{"compound": "InGaZnO4 (amorphous)", "system": "O atom (neighbours Ga at 1.83 Å (which has 4 O), Zn at 1.89 Å (4 O), Zn at 2.05 Å (5 O)), defect-free, quenched sample 6, 1 eV broadening, energy scale calibrated to ZnO's measured peak", "method": "r²SCAN with a full core hole", "remark": "such values missed their lab check; a learned potential made the glass", "onset of the O K-edge absorption (where the cross-section reaches 0.25 Mb) [eV]": 532.18, "centroid of the O K-edge absorption (over 528 to 548 eV) [eV]": 538.65, "peak energy of the O K-edge absorption (1st of 2 peaks) [eV]": 535.1, "peak energy of the O K-edge absorption (2nd of 2 peaks) [eV]": 537.5}